Computed values

At the DFT-PBEsol level, Co1 Hf2 Si2 [C2/m, monoclinic] shows an electronic density of states near the Fermi level (within about 0.2 eV) of 0.626 states/eV per atom.

At the DFT-PBEsol level, RbCuAlF6 [P312] shows a spin polarisation near the Fermi level of -100 % and a maximum local spin moment of 0.740 μB.

At the AK13 level, As1 I1 O1 [P$\bar{1}$, triclinic] shows a m$_e$* of 0.58 m₀.

According to PBEsol+SOC, In5 Ru1 Sc1 [P4/mmm, tetragonal] has a calculated band-gap energy of 0.0 eV.